Calculated properties

Crystal; System; Theory; Remark; Ne Bader charge [e]; Maximum host-atom displacement [Å]; Glass-network distortion energy ΔE_dist [eV]
Al3O3N (amorphous); one Ne atom, solute at rest in its lowest-energy site in one amorphous cell, centred 2.18 Å from the nearest atom of the solute-free host, minimum solute–host separation r(Ne–Al) = 2.27 Å; r2SCAN+rVV10; a learned potential made the glass; -0.06; 0.21; 0.12
amorphous Al2SiO5; one Ne atom, at one cell's bottleneck, in a ring of 4 Al, 2 Si and 6 O atoms, centred 1.43 Å from the nearest atom of the undisturbed glass, closest contact Ne to O 2.23 Å, at the transition state; r2SCAN+rVV10; a learned potential made the glass; -0.06; 0.88; 1.07